Computed values

1. gallium nitride, -0.5% isotropic strain within the (0001) plane: PBEsol+D3(BJ) energy relative to the unstrained cell 0.699 meV/atom, mean in-plane stress, positive in tension -2.021 GPa
2. monoclinic PtCo$_7$Ge$_7$Si in Cm, no. 8, biaxially strained by -3% in the (010) plane, cell otherwise fixed: PET-OMat-S (machine-learned potential) energy relative to the unstrained cell 29.52 meV/atom, mean in-plane stress, positive in tension -12.38 GPa
3. cubic CdZnIn$_4$O$_8$ in F$\bar{4}$3m, no. 216, ε_[001] = -0.75%, uniaxial: DFT (PBE) energy relative to the unstrained cell 0.276 meV/atom, uniaxial stress, positive in tension -0.725 GPa
4. cubic Pt$_3$Bi$_2$Se$_2$ in I2$_1$3, no. 199, uniaxial [110] strain of +2%, laterally clamped: SevenNet-0 (machine-learned potential) energy relative to the unstrained cell -1.407 meV/atom, uniaxial stress, positive in tension 1.217 GPa
5. RuNi2AgAl4 in R-3m, +1.2% biaxial strain in the (0001) plane: PET-OMat-S (machine-learned potential) energy relative to the unstrained cell 3.447 meV/atom, mean in-plane stress, positive in tension 3.355 GPa
6. trigonal BeZnS$_2$ in P3m1, no. 156, +3% isotropic strain within the (0001) plane: DFT (PBE) energy relative to the unstrained cell 14.74 meV/atom, mean in-plane stress, positive in tension 4.490 GPa
7. monoclinic TaW$_2$Mo in P2/m, no. 10, +2.25% isotropic strain within the (001) plane: MACE-MPA-0 (machine-learned potential) energy relative to the unstrained cell 22.57 meV/atom, mean in-plane stress, positive in tension 9.392 GPa
8. rhombohedral Cd$_7$S$_6$Se in R3m, no. 160, -0.5% isotropic strain within the (0001) plane: PET-OMAD-S (machine-learned potential) energy relative to the unstrained cell 0.383 meV/atom, mean in-plane stress, positive in tension -0.481 GPa
9. orthorhombic InGa$_2$P$_3$ in Imm2, no. 44, -1% isotropic strain within the (001) plane: DFT (PBEsol) energy relative to the unstrained cell 1.765 meV/atom, mean in-plane stress, positive in tension -1.245 GPa
10. tetragonal strontium aluminum niobate in P4/mmm, no. 123, -3% isotropic strain within the (100) plane: SevenNet-l3i5 (machine-learned potential) energy relative to the unstrained cell 24.02 meV/atom, mean in-plane stress, positive in tension -10.83 GPa
11. rhombohedral CoNi$_2$TeO$_6$ in R3, no. 146, +3% shear, axes [11$\bar{2}$0] and [0001]: MACE-MPA-0 (machine-learned potential) energy relative to the unstrained cell 1.717 meV/atom, shear stress 1.659 GPa
12. monoclinic Sn$_5$Ge$_{11}$ in Pm, no. 6, +0.8% isotropic strain within the (001) plane: DFT (r2SCAN) energy relative to the unstrained cell 1.256 meV/atom, mean in-plane stress, positive in tension 1.091 GPa
13. wurtzite tin carbide, -0.75% isotropic strain within the (0001) plane: PET-MAD-S 1.6 (machine-learned potential) energy relative to the unstrained cell 1.909 meV/atom, mean in-plane stress, positive in tension -2.568 GPa
14. rhombohedral CaPbF$_4$ in R$\bar{3}$m, no. 166, -2% isotropic strain within the (0001) plane: PET-MAD-S 1.6 (machine-learned potential) energy relative to the unstrained cell 4.471 meV/atom, mean in-plane stress, positive in tension -2.364 GPa
15. orthorhombic InAlSb$_2$ in Pmn2$_1$, no. 31, +0.75% isotropic strain within the (100) plane: SevenNet-l3i5 (machine-learned potential) energy relative to the unstrained cell 0.750 meV/atom, mean in-plane stress, positive in tension 0.484 GPa
16. orthorhombic CdZnTe$_2$ in Pmn2$_1$, no. 31, -1% isotropic strain within the (001) plane: PBE+D3 energy relative to the unstrained cell 1.682 meV/atom, mean in-plane stress, positive in tension -0.874 GPa
17. cubic BaSrZrSnO$_6$ in F$\bar{4}$3m, no. 216, -0.8% isotropic strain within the (001) plane: DFT (PBEsol) energy relative to the unstrained cell 2.091 meV/atom, mean in-plane stress, positive in tension -2.902 GPa
18. Ge3N4 in I-43d, -2.25% biaxial strain in the (110) plane, other dimensions held: MACE-MPA-0 (machine-learned potential) energy relative to the unstrained cell 16.66 meV/atom, mean in-plane stress, positive in tension -10.50 GPa
19. ilmenite-type manganese metastannate, ε_[1$\bar{1}$00] = +1.5%, uniaxial: rigid-ion Morse (force field) energy relative to the unstrained cell 1.705 meV/atom, uniaxial stress, positive in tension 2.988 GPa
20. orthorhombic Na$_3$LiZn$_2$S$_4$ in Imm2, no. 44, ε_[100] = +0.8%, uniaxial: DFT (PBE) energy relative to the unstrained cell 0.317 meV/atom, uniaxial stress, positive in tension 0.595 GPa
21. rhombohedral Cd$_7$ZnS$_4$Te$_4$ in R3m, no. 160, ε_[0001] = +1%, uniaxial: DFT (PBEsol) energy relative to the unstrained cell 0.493 meV/atom, uniaxial stress, positive in tension 0.631 GPa
22. orthorhombic NaLaZr$_2$O$_6$ in Imm2, no. 44, uniaxial [010] strain of +2%, laterally clamped: PET-MAD-S 1.6 (machine-learned potential) energy relative to the unstrained cell 4.404 meV/atom, uniaxial stress, positive in tension 5.083 GPa
23. orthorhombic NbTi$_3$C$_4$ in Pmmm, no. 47, biaxially strained by +2.4% in the (001) plane, cell otherwise fixed: DFT (PBEsol) energy relative to the unstrained cell 22.48 meV/atom, mean in-plane stress, positive in tension 15.08 GPa
24. tetragonal MgZnO$_2$ in P$\bar{4}$m2, no. 115, -1.5% isotropic strain within the (001) plane: DFT (PBE) energy relative to the unstrained cell 1.899 meV/atom, mean in-plane stress, positive in tension -1.623 GPa